DFT results

When Fm-3m PbS(100) on Pnma BaCu2Se2(100), fit 2 is calculated with r2SCAN+rVV10 with HSE06 band edges, the valence offset (film less substrate) is 0.180 eV and the conduction offset (film less substrate) is -1.07 eV.